{"formula": "BaV2O6", "sg": "C2/m", "case": "neutral oxygen vacancy (site 3 of 3), 27-site supercell", "xc": "DD-r2SCANH", "calculated HOMO-LUMO gap [eV]": 2.829, "cell spin magnetic moment [μ_B]": 2, "largest single-site spin moment (m_max) [μ_B]": 1.241}
{"formula": "BaAlGeF", "sg": "P4/nmm", "xc": "DFT (PBEsol)", "calculated HOMO-LUMO gap [eV]": 0.000}
{"formula": "Ag2MnSnS4", "sg": "I-42m", "case": "cobalt substitutional on silver, sublattice concentration 1/8", "xc": "DFT (PBEsol)", "calculated HOMO-LUMO gap [eV]": 0.000}
{"formula": "ordered Cd0.5Zn0.5S0.5Se0.5", "sg": "P3m1", "case": "chlorine substitutional on sulfur (next to 4 Cd), Cl doping level: 25%", "xc": "HSEsol", "calculated HOMO-LUMO gap [eV]": 0.000}
{"formula": "Zr3Au2Al", "sg": "Fd-3m", "case": "copper substitutional on gold, sublattice concentration 1/8", "xc": "HSE06 hybrid DFT", "calculated HOMO-LUMO gap [eV]": 0.000}
{"formula": "ZrS2Br2", "case": "antimony substitutional on sulfur (site 1 of 2) in a sheet, Sb doping level: 8.33%", "xc": "WC", "calculated HOMO-LUMO gap [eV]": 0.372}
{"formula": "Ag2CuAsSe4", "sg": "I-4", "xc": "vdW-DF3-opt1", "calculated HOMO-LUMO gap [eV]": 0.000}
{"formula": "Na4FeO3", "sg": "Cc", "case": "neutral H interstitial, 48-atom cell", "xc": "HSE06 hybrid DFT", "calculated HOMO-LUMO gap [eV]": 1.173, "cell spin magnetic moment [μ_B]": 23, "largest single-site spin moment (m_max) [μ_B]": 3.567}
{"formula": "HfTi2GeO8", "sg": "Pm", "case": "neutral hydrogen in an interstitial position, 24-site supercell", "xc": "DFT (PBEsol)", "calculated HOMO-LUMO gap [eV]": 0.000}
{"formula": "ordered In0.5Ga0.5P0.375As0.625", "sg": "Pm", "case": "bismuth substitutional on arsenic (site 3 of 5), sublattice concentration 1/10", "xc": "DFT (PBEsol)", "calculated HOMO-LUMO gap [eV]": 0.000}
{"formula": "LiSrCrF6", "sg": "P312", "case": "neutral H interstitial, 27-atom cell", "xc": "SCAN+rVV10", "calculated HOMO-LUMO gap [eV]": 1.110}
{"formula": "rhombohedral Sb2Te3", "sg": "R-3m", "case": "Cu substituting for Sb, 25% Cu", "xc": "optB86b-vdW", "calculated HOMO-LUMO gap [eV]": 0.000}